- amorphous SiO2 with a surface OH concentration of 4.1 per nm², reaction O-H* + SiHMe(OEt)2 → O-SiHMe(OEt)* + EtOH (first ligand exchange), 1.45 nm² cell: ωB97M-V//r2SCAN+rVV10 with a CCSD(T) cluster correction (remark: r2SCAN+rVV10 missed its lab check on barriers; one patch of a glass that a learned potential made) activation barrier (from the adsorbed state) 1.35 eV, transition-state energy (relative to the separated reactants) 0.05 eV, reverse barrier (from the adsorbed products) 1.35 eV
- stepped H-covered Si(001)-(2×1) with SB steps of the nonrebonded type, reaction Si3H8(g) + H* → Si2H5* + SiH4(g) (exchange with a surface group; the molecule's Si atom gives one of its own H atoms to the leaving group, and takes the surface's) at a surface Si atom at a step's edge, 4.73 nm² cell: ωB97M-V//r2SCAN+rVV10 (remark: not checked against measurements) activation barrier (from the adsorbed state) 1.61 eV, transition-state energy (relative to the separated reactants) 1.12 eV, reverse barrier (from the adsorbed products) 1.66 eV, overall barrier (largest rise from any state to a later one, desorption included) 1.61 eV